DFT-r2SCAN predicts that Lu2Au2In (P4/mbm, #127) has a G-modulus of 41 GPa and a Young modulus of 108 GPa.

r²SCAN+rVV10 gives Cu2TiS2 (P-3m1, #164) an average volume per atom of 15.0 Å³/atom.